First-principles data

compound, space group, method, volume per atom [Å^3/atom]
intermetallic NbMn₄Pb, F4̄3m, HSE, 19
CdMg3Se3Te, R3m, revTPSS, 29
double perovskite CaHe₂ZrF₆, -, PET-MAD-S 1.6 (machine-learned potential), 16
intermetallic Cu₂Co, P3̄m1, EAM (force field), 12